{"compound": "ordered Cd0.2Hg0.6Zn0.2Se", "space_group": "Imm2", "method": "SOGGA11", "mean electron effective mass [m_e]": 0.07}
{"compound": "ordered MgSn0.75Ge0.25P2", "space_group": "P1", "method": "r2SCAN", "remark": "doubtful", "mean electron effective mass [m_e]": 0.88}
{"compound": "Ag2InScSe3S", "space_group": "P1", "method": "PBEsol", "mean electron effective mass [m_e]": 0.27}
{"compound": "Ag3TaSe4", "space_group": "P-43m", "method": "PBEsol", "mean electron effective mass [m_e]": 0.45}
{"compound": "Ba2H3Cl", "space_group": "P-3m1", "method": "LAK", "mean electron effective mass [m_e]": 0.57}
{"compound": "K2PBr5", "space_group": "I4mm", "method": "HSE06", "mean electron effective mass [m_e]": 0.54}
{"compound": "BaZrS3", "space_group": "C2/m", "method": "r2SCAN", "mean electron effective mass [m_e]": 0.29}
{"compound": "K3BiF6", "space_group": "R3", "method": "r2SCAN", "mean electron effective mass [m_e]": 1.51}
{"compound": "CaMg2Sb2O8", "space_group": "P-3", "method": "HSE06", "mean electron effective mass [m_e]": 0.46}
{"compound": "Ga4AlAs2N3", "space_group": "P1", "method": "r2SCAN", "mean electron effective mass [m_e]": 0.12}
{"compound": "CsNaGe2H6", "space_group": "Pm", "method": "TASK", "mean electron effective mass [m_e]": 1.04}
{"compound": "Ba2MgS3", "space_group": "Immm", "method": "GLLB-SC", "mean electron effective mass [m_e]": 0.47}
{"compound": "CsRbTlInO4", "space_group": "P2/m", "method": "LDA", "mean electron effective mass [m_e]": 0.27}
{"compound": "LiRbHgTe", "space_group": "F-43m", "method": "WC", "mean electron effective mass [m_e]": 0.34}
{"compound": "Sc4O4I3Br", "space_group": "Cm", "method": "r2SCAN+D3(BJ)-ATM", "mean electron effective mass [m_e]": 1.77}
{"compound": "RbYSeTe", "space_group": "R3m", "method": "r2SCAN", "mean electron effective mass [m_e]": 0.53}
{"compound": "Ga4Al2BAs7", "space_group": "R3m", "method": "HSE06", "mean electron effective mass [m_e]": 0.13}
{"compound": "GaBP2", "space_group": "Cm", "method": "PBEsol", "mean electron effective mass [m_e]": 0.31}
{"compound": "ordered Sr0.5Ca0.5Cd2Se3", "space_group": "C2", "method": "r2SCAN", "mean electron effective mass [m_e]": 0.14}
{"compound": "GaAl5Sb3As3", "space_group": "P3m1", "method": "r2SCAN", "remark": "doubtful: the gap is so narrow that the bands may be inverted", "mean electron effective mass [m_e]": 0.08}
{"compound": "BaScAgSe3", "space_group": "Cmcm", "method": "r2SCAN", "mean electron effective mass [m_e]": 0.81}
{"compound": "CsAgS", "space_group": "P63/mmc", "method": "r2SCAN", "mean electron effective mass [m_e]": 0.15}
{"compound": "I8BrCl3", "space_group": "P1", "method": "HSE06+D3(BJ)", "mean electron effective mass [m_e]": 0.70}
{"compound": "CsK2InCl4", "space_group": "P2/m", "method": "r2SCAN+rVV10", "mean electron effective mass [m_e]": 0.72}
{"compound": "ordered In0.4Ga0.4Al0.2As", "space_group": "R3m", "method": "HSE06", "mean electron effective mass [m_e]": 0.05}
{"compound": "CsRbTlInTe2", "space_group": "Pm", "method": "PBEsol", "remark": "doubtful: two programs disagree under PBEsol", "mean electron effective mass [m_e]": 0.64}
{"compound": "CdZrN2", "space_group": "R-3m", "method": "AM05", "mean electron effective mass [m_e]": 0.82}
{"compound": "ordered ZnSe0.625Te0.375", "space_group": "P3m1", "method": "LDA", "remark": "doubtful: the gap is so narrow that the bands may be inverted", "mean electron effective mass [m_e]": 0.07}
{"compound": "In2GaAl2P5", "space_group": "I-4m2", "method": "r2SCAN", "remark": "doubtful", "mean electron effective mass [m_e]": 0.33}
{"compound": "La2YTl3S3TeSe2", "space_group": "P1", "method": "TM", "remark": "doubtful", "mean electron effective mass [m_e]": 0.79}
{"compound": "MgWSe4", "space_group": "C2/c", "method": "r2SCAN+rVV10", "remark": "doubtful: the gap is so narrow that the bands may be inverted", "mean electron effective mass [m_e]": 0.76}
{"compound": "Ca3NbN3", "space_group": "Cmcm", "method": "PBEsol", "mean electron effective mass [m_e]": 0.73}